Compound, Space group, System, Functional, Remark, Electron effective mass m* [mₑ], lab value
HgMgS2, P-4m2, using the CdHgS2 cell parameters, PBEsol, -, 0.13, -
Li2CuBr3, P-3m1, -, AM05, -, 0.30, -
α-Si3N4, P31c, +1% biaxial strain in the (0001) plane, GFN1-xTB (tight binding), -, 0.82, "Si3N4 (amorphous): electron mass = 0.5 m_e (film, approximate value)"
defect chalcopyrite Ga2HgS4, I-4, "[001] axis strained by +2%, remaining dimensions unchanged", SCAN, -, 0.21, -
Ca2NF, P-3m1, -, PBE, -, 0.37, -
brookite TiO2, -, -1.5% uniaxial deformation along [010], GFN1-xTB (tight binding), doubtful, 2.78, "unstrained TiO2 (anatase, I41/amd): electron mass = 1 m_e (single crystal)"
K2SnCl6, P21/c, "+2.4% biaxial strain in the (010) plane, other dimensions held", TASK, -, 1.29, -
InLiF4, R-3m, -, PBE, -, 0.58, -
Al3As2Sb, I-4m2, -, PBE, doubtful, 0.14, -
phenacite-type Ge3N4, -, "(0001)-plane biaxial strain: +1.5%, cell clamped out of plane", PBEsol, -, 0.22, -
TiSiO4, F-43m, -, PBE, -, 3.79, -
In3BN4, P3m1, -, r2SCAN, -, 0.08, -